First-principles data

[r2SCAN on HSE06 geometries] ferroelectric orthorhombic hafnium oxide, substitutional Y impurity at the Hf site, charge 0, spin 1/2, about C1 symmetry, nucleus: Hf with 7 O at 2.09 to 2.21 Å, 2.13 Å from the atom with the most spin (remark: a lower, rearranged state exists; the defect's images may have set the spin's place; the electron may be partly the host's own; the isotropic part lacks core polarization): isotropic component of the ¹⁷⁷Hf hyperfine tensor = -16.2 MHz, ¹⁷⁷Hf anisotropic hyperfine parameter b (A∥ = a + 2b) = -0.48 MHz
[PBEsol at r2SCAN's lattice] HfSiO4 [I41/amd], P on Si's site next to Ti on Hf's site, charge 0, C2v symmetry, local vibrational mode: the highest of 2 (remark: its lab check passed, but had no case like this; may lie within the host's longitudinal optical band): mode frequency (harmonic) = 1116 cm⁻¹
[r2SCAN+rVV10] initially bare Si0.5Ge0.5(100), with buckled dimers (p(2×2)), after adsorbing 8.2 H per nm², 1.23 nm² cell (remark: a rebuilt layer, which a real surface needn't reach; one random arrangement of the alloy): mean net atomic charge (Bader) of added H with 1 Ge neighbours = -0.31 e, average H–Ge bond length of added H bonded to 1 Ge = 1.536 angstrom
[rev-vdW-DF2] the reaction RhCl3* → RhCl2* + Cl* on Al/Rh-terminated RhAl(110) precovered with 3.0 CH3CH(CH2)CH3 per nm², 1.01 nm² cell (remark: this method missed its lab check on clean surfaces' barriers; the layer rearranges into a higher form than its reference, and a lower one may exist; an adsorbed state may be short-lived; it may split as it lands): E_a from the adsorbed reactant = 0.19 eV
[LAK on r2SCAN geometries] amorphous Ga2O3, Ga atom (bonded to 5 O; 2.46 Å from the defect) at interstitial H (charge +1; as a hydroxyl; nearest metals Ga at 2.5 Å, Ga at 2.5 Å, Ga at 2.7 Å, Ga at 2.9 Å and Ga at 3.1 Å) (remark: such values missed their lab check; a learned potential made the glass): C_Q(⁷¹Ga) = 7.1 MHz
[HSE06 on r2SCAN geometries] a-InZnO (In:Zn = 1:2), In atom (bonded to 6 O; 2.40 Å from the defect) at an O vacancy holding two H (charge +2; as one H on metal and a hydroxyl; the missing O was bonded to 1 In and 3 Zn; nearest metals Zn at 1.7 Å, In at 1.9 Å, Zn at 2.2 Å, Zn at 2.7 Å and In at 3.3 Å) (remark: such values missed their lab check, which had only other elements; a learned potential made the glass): ¹¹⁵In C_Q = -87 MHz
[HSE06] zircon-type ZrSiO₄, silicon–oxygen divacancy, charge -1, spin 1/2, about C1 symmetry, nucleus: O with 1 Si at 1.62 Å and 2 Zr at 2.27 to 2.28 Å, 2.23 Å from the atom with the most spin (remark: this charge is never the stable one): ¹⁷O hyperfine coupling (A_xx + A_yy + A_zz)/3 = -74.9 MHz, anisotropic part b of the ¹⁷O hyperfine interaction (A∥ = a_iso + 2b) = -13.5 MHz, ¹⁷O quadrupole coupling constant = -3.85 MHz, η_Q = 0.87, integrated spin magnetization in the atom's Voronoi volume = 0.081 electrons, net s-electron spin within the atom's projector augmented-wave sphere = 0.009 electrons
[HSE06] wurtzite aluminum nitride [#186], N vacancy defect adjacent to a substitutional Zr impurity at the Al site, charge 0, spin 1, about Cs symmetry, nucleus: Zr with 4 N at 2.10 to 2.86 Å, part of the defect and with the most spin (remark: hardly checked against measurements for such a metal; much of the isotropic part may be the PAW potential's error; the isotropic part is numerically unsure by about 3 MHz; the orbital term is left out, and may be large; the isotropic part lacks core polarization): isotropic hyperfine parameter a for zirconium-91 = 7.32 MHz
[r2SCAN] ferroelectric lithium niobate, substitutional vanadium impurity at the Nb site: shortest V–O bond length, q = +4 = 1.66 angstrom, displacement of V from the lattice site in charge state +4 = 0.68 angstrom, shortest V–O bond length, q = +3 = 1.69 angstrom, displacement of V from the lattice site in charge state +3 = 0.45 angstrom, shortest V–O bond length, q = +2 = 1.70 angstrom, displacement of V from the lattice site in charge state +2 = 0.34 angstrom
[HSE06] 4H-silicon carbide [#186], substitutional S impurity at the C site adjacent to a substitutional Mg impurity at the Si site, 4H polytype, charge +1, spin 1/2, on the quasi-cubic site of C and the quasi-cubic site of Si, about C1 symmetry, nucleus: S with 3 Si at 2.16 to 2.17 Å and 1 Mg at 2.36 Å, part of the defect, 3.29 Å from the atom with the most spin: C_Q(³³S) = 12.4 MHz, η_Q = 0.09, integrated spin magnetization in the atom's Voronoi volume = 0.005 electrons, net s-electron spin within the atom's projector augmented-wave sphere = -0.001 electrons, local p-channel spin population (PAW-sphere projection) = 0.002 electrons, integrated d spin density inside the atomic PAW sphere = 0.001 electrons
[r2SCAN+rVV10//rev-vdW-DF2] cleavage of SiHCl₃* into SiHCl₂* and Cl* on the (100) face of Co/Si-terminated CoSi predosed with 2.6 acac per square nanometre, 1.56 nm² cell, acac: acetylacetonate (remark: not checked against measurements; the slab's lower magnetic state isn't used): ΔE_rxn (species adsorbed separately) = -0.78 eV
[G0W0@ωB97X-D3(BJ)//ωB97X-D3(BJ)] gaseous Ru(C4H6)(CO), name: (butadiene)(carbonyl)ruthenium (remark: not checked against measurements): binding energy of the occupied level numbered 1 from the HOMO, degenerate sets counted once = 7.8 eV, binding energy of the occupied level numbered 2 from the HOMO, degenerate sets counted once = 8.3 eV, binding energy of the occupied level numbered 3 from the HOMO, degenerate sets counted once = 9.0 eV, binding energy of the occupied level numbered 4 from the HOMO, degenerate sets counted once = 10.1 eV, binding energy of the occupied level numbered 5 from the HOMO, degenerate sets counted once = 11.5 eV, binding energy of the occupied level numbered 6 from the HOMO, degenerate sets counted once = 13.1 eV
[HSE06 on r2SCAN geometries] GaN (space group P63mc) doped with 2.7×10²¹ cm⁻³ Cl (6.25% of the N sublattice), periodic charge-neutral doping, pristine r2SCAN lattice constants, SOC not included (remark: not checked against measurements; the structure may be peculiar to so small a cell; the conduction band edge is ill-defined): ΔE_C on doping, lowest sublevel of the split edge = -1.507 eV, spectral weight of the lowest level of the split conduction band edge = 32 %, shift with doping of the next-to-lowest level of the split conduction band minimum (CBM) = 0.425 eV, Bloch spectral weight of the next-to-lowest level of the split CB edge = 64 %
[r2SCAN+rVV10] amorphous InGaZnO₄ surface carrying 6.9 × 10¹⁴ OH/cm², gain peak (mostly the O-H stretch of OH bonded to two Ga) in the infrared difference spectrum (after less before, reacting groups only, field normal to the surface, 20 cm-1 line width) of the step O-GaMe2* + H2O → O-GaMe(OH)* + CH4 (earlier: GaMe3 binds at O-H and loses Me as CH4), 1.2 nm² surface cell (remark: such values missed their lab check in r2SCAN+rVV10; one small patch, and a learned potential made the glass; the product may have lower forms): harmonic normal-mode frequency = 3813 cm⁻¹
[HISS] C on O's site with added H near the interface of amorphous Al2O3 on bixbyite In2O3(001), 0.4 Å into the amorphous Al2O3 from interface 1 (remark: one site in one model; a metastable level in HSE06; the passivant doesn't stay bonded at the defect; includes a wider rearrangement of the stack; an unsure charge correction; its depth differs with its charge; the same calculation in HSE06 missed its lab check): position of the +6/+5 defect level above the bixbyite In₂O₃ valence band maximum = 1.13 eV
[RPBE//r2SCAN+rVV10] H/Si(111) at a coverage of one H on every top-layer Si atom, etch step (*Si)GeBr3 + Br2(g) → *SiBr + GeBr4(g) (Br2 breaking the last Ge-Si back bond), cell area 1.15 nm² (remark: not checked against measurements): E_ads = E(surface + reactant) − E(surface) − E(reactant) = 0.14 eV, energy of the separated products relative to the separated reactants = -2.20 eV